DFT results

* low quartz (silica), point defect Ir_Si, net magnetization 3 μB (q = 0), 2 μB (q = -1), metastable geometry for q = -1: HISS (remark: such values missed their lab check) lattice relaxation energy in charge state 0, starting from the relaxed structure of charge state -1 1.09 eV, Huang-Rhys parameter for charge state 0, from the relaxed geometry of charge state -1 36, effective harmonic phonon energy of the q = 0 potential energy curve in the 0/-1 configuration coordinate diagram 23 meV, lattice relaxation energy in charge state -1, starting from the relaxed structure of charge state 0 1.06 eV, Huang-Rhys parameter for charge state -1, from the relaxed geometry of charge state 0 33, effective harmonic phonon energy of the q = -1 potential energy curve in the 0/-1 configuration coordinate diagram 24 meV
* 4H-silicon carbide, V_C-Ti_Si, hk configuration, C(h) and Si(k) sites, total magnetic moment 0 μ_B for q = +2 and 1 μ_B for q = +1: DD-r2SCAN (remark: such values missed their lab check) lattice relaxation energy in charge state +2, starting from the relaxed structure of charge state +1 0.45 eV, Huang-Rhys parameter for charge state +2, from the relaxed geometry of charge state +1 9.6, effective harmonic phonon energy of the q = +2 potential energy curve in the +2/+1 configuration coordinate diagram 41 meV, lattice relaxation energy in charge state +1, starting from the relaxed structure of charge state +2 0.44 eV, Huang-Rhys parameter for charge state +1, from the relaxed geometry of charge state +2 9.4, effective harmonic phonon energy of the q = +1 potential energy curve in the +2/+1 configuration coordinate diagram 41 meV
* silicon, V_Si-In_Si, total magnetic moment 1 μB for q = 0 and 2 μB for q = -1: r²SCAN (remark: it has rearranged away from the named sites; the spin is unsure; such values missed their lab check) lattice relaxation energy in charge state 0, starting from the relaxed structure of charge state -1 0.02 eV, Huang-Rhys parameter for charge state 0, from the relaxed geometry of charge state -1 0.63, effective harmonic phonon energy of the q = 0 potential energy curve in the 0/-1 configuration coordinate diagram 30 meV, lattice relaxation energy in charge state -1, starting from the relaxed structure of charge state 0 0.02 eV, Huang-Rhys parameter for charge state -1, from the relaxed geometry of charge state 0 0.65, effective harmonic phonon energy of the q = -1 potential energy curve in the 0/-1 configuration coordinate diagram 31 meV
* β-Si3N4 in P63/m, Os on Si's site, net spin 1 μB at charge -1 and 0 μB at charge -2, in a metastable form at charge -1: r²SCAN (remark: one charge is never the lowest (negative U); the spin is unsure; such values missed their lab check) lattice relaxation energy in charge state -1, starting from the relaxed structure of charge state -2 0.68 eV, Huang-Rhys parameter for charge state -1, from the relaxed geometry of charge state -2 18, effective harmonic phonon energy of the q = -1 potential energy curve in the -1/-2 configuration coordinate diagram 28 meV, lattice relaxation energy in charge state -2, starting from the relaxed structure of charge state -1 0.77 eV, Huang-Rhys parameter for charge state -2, from the relaxed geometry of charge state -1 21, effective harmonic phonon energy of the q = -2 potential energy curve in the -1/-2 configuration coordinate diagram 30 meV